Simulation summary

formula, symmetry, case, functional, result
TlCdHfF7, Cmcm, -, HSE06 hybrid DFT, calculated minimum direct band gap 6.36 eV
KLaTcO4, P4/nmm, -, r2SCAN meta-GGA, calculated band-gap energy 1.36 eV
La2MnMoO6, P21/c, "u: 4.9, double counting: following, kelvin: 600", PBEsol+DMFT at 600 K with U = 4.9 eV, magnetic-ion share of the DMFT DOS at the gap edge where that share is smaller (0 if gapless or if a wide band sets the gap) 68 %
Co5(PO4)3, P1, -, r2SCAN meta-GGA, average volume per atom 13.6 Å³/atom
RbK3Ni4O8, Cmm2, -, r2SCAN meta-GGA, magnetization M 0.00 μ_B/atom
potassium tetrachloridoferrate(III), I-4, transition: Curie, "r2SCAN+U fit to orders, mean field", mean-field Curie temperature from energy mapping 2 K
AgMnO2, C2/m, start: HSE06, DFT (HSE06), HSE06 band gap before the G0W0 quasiparticle correction 2.37 eV
RbLaSe2, R-3m, -, HSE06 hybrid DFT, calculated minimum direct band gap 3.39 eV